Simulation summary

CaAg<sub>2</sub>Si<sub>2</sub> (I4/mmm) ((100)-plane biaxial strain: -1.2%) was studied in r2SCAN+rVV10, where its theoretical E<sub>g</sub> equals 0.00 eV.

Within r2SCAN meta-GGA, Sc<sub>4</sub>CuO<sub>7</sub> (C2/m) is found to have a Sc-site bond distance averaged over the first neighbor shell of 2.175 Å.